| Formula | Symmetry | Case | Theory | Valence band maximum below the vacuum level [eV] |
|---|---|---|---|---|
| BaCuScTe3 | Cmcm | (001) surface, ending in half a plane of BaCuTe over Te, from the bulk band edges | HSE | 4.41 |
| AgZn2AlSe4 | I-42m | (110) surface, ending in Se over 2 Zn, from the bulk band edges | r²SCAN | 6.02 |
| Cs2NaCo(CN)6(001) surface | P2_1/c, #14 | N-terminated, with half a plane of Cs and C beneath, from the bulk band edges | r²SCAN | 6.80 |
| CuGaGeTe4(001) surface | I-4, #82 | Ga-terminated, with 2 Te beneath, from the bulk band edges | HSE | 5.07 |
| YOF(101) surface | Pnma, #62 | Y-terminated, with F beneath, from the bulk band edges | HSE | 6.73 |
| Li2CaGeO4(001) surface | I-42m, #121 | terminated by half a plane of Li, with 2 O beneath, from the bulk band edges | r²SCAN | 5.34 |
| YScN2 (yttrium scandium nitride) | P4/mmm, #123 | (100) slab, terminated by half a plane of YN, with ScN beneath, from the bulk band edges | r²SCAN | 2.83 |
| AgHg2AlSe4 | I-42m | (001) surface, ending in half a plane of Hg over 2 Se, from the bulk band edges | r²SCAN+rVV10 | 5.52 |
| Ag2SbBS4(110) surface | Pmn2_1, #31 | Sb-terminated, with S beneath, from the bulk band edges | HSE | 5.66 |
| La2MgPtO6 (lanthanum magnesium platinum oxide) | P2_1/c, #14 | (001) slab, terminated by half a plane of La2O2, with 2 O beneath, from the bulk band edges | r²SCAN | 3.75 |
| SrSe2O5 | P-1 | (010) surface, ending in O over O and O, from the bulk band edges | r²SCAN | 7.40 |
| palmierite-type Ba3Nb2O8(01-15) surface | - | O-terminated, with 2 O beneath, from the bulk band edges | r²SCAN | 6.47 |
| HfZr3O8 (hafnium zirconium oxide) | I-42m, #121 | (001) slab, terminated by 2 O, with 2 Zr beneath, from the bulk band edges | HSE | 8.93 |
| SrIrTeO6 | P312 | (0001) surface, ending in half a plane of IrTe over 3 O, from the bulk band edges | r²SCAN | 5.61 |
| Ag2RhF5 (silver rhodium fluoride) | Cmcm, #63 | (001) slab, AgF2-terminated, with RhF beneath, from the bulk band edges | HSE | 7.72 |
| SrCa2SnTe4 (strontium calcium tin telluride) | P2/m, #10 | (001) slab, terminated by half a plane of SrSn, with 2 Te beneath, from the bulk band edges | r²SCAN+rVV10 | 3.30 |
| B20 RuSi(111) surface | - | terminated by half a plane of Ru, with 3 Si beneath, from the bulk band edges | HSE | 4.94 |
| Cu2InGaSe4 (copper indium gallium selenide) | I-42m, #121 | (102) slab, Se-terminated, with Cu2InGaSe2 beneath, from the bulk band edges | r²SCAN | 5.00 |
| CoAsS | Pca21 | (010) surface, ending in S over Co, from the bulk band edges | r²SCAN | 5.76 |
| Al7BN8(010) surface | Cm, #8 | N-terminated, with Al4N2 beneath, from the bulk band edges | HSE | 6.14 |
| Gd3RuO7 (gadolinium ruthenium oxide) | Cmcm, #63 | (101) slab, terminated by half a plane of O, with O and O beneath, from the bulk band edges | r²SCAN | 5.98 |
| NaReO4 (sodium rhenium oxide) | I4_1/a, #88 | (112) slab, O-terminated, with O, O and O beneath, from the bulk band edges | r²SCAN | 8.37 |
| SrSiTeO6(11-20) surface | P312, #149 | O-terminated, with O and O beneath, from the bulk band edges | HSE | 8.83 |
| Bi2MnCrO6 (bismuth manganese chromium oxide) | P1, #1 | (110) slab, O-terminated, with O, O and 2 Bi beneath, from the bulk band edges | r²SCAN+U | 4.50 |
| ZnIr2S4 (zinc iridium sulfide) | Fd-3m, #227 | (110) slab, S-terminated, with Ir beneath, from the bulk band edges | r²SCAN | 5.93 |
| ZnCoF6 (zinc cobalt fluoride) | R-3, #148 | (10-11) slab, terminated by half a plane of Zn, with F beneath, from the bulk band edges | r²SCAN+U | 10.32 |
| BaBAsO5 | P3121 | (11-20) surface, ending in 2 O over 2 O, Ba2As2, 2 O, B (out of BaBAs), O, 2 O, half a plane of O and 2 B, from the bulk band edges | r²SCAN | 7.21 |
| CdZn3Se4 | P-4m2 | (001) surface, ending in half a plane of Zn over Se, Zn, Se and Zn, from the bulk band edges | r²SCAN+rVV10 | 5.70 |
| elpasolite Rb2KFeF6(111) surface | - | terminated by half a plane of K, with Rb beneath, from the bulk band edges | r²SCAN+U | 5.24 |
| AgNi(SO4)2(010) surface | P-1, #2 | terminated by O (out of SO), with S (out of SO) and O beneath, from the bulk band edges | r²SCAN | 8.62 |
| Bi2Te2O7(010) surface | C2/m, #12 | Bi-terminated, with 2 O beneath, from the bulk band edges | r²SCAN | 5.27 |
| ScSbSe3 | P21/m | (001) surface, ending in Se over Se and Sb, from the bulk band edges | HSE | 5.50 |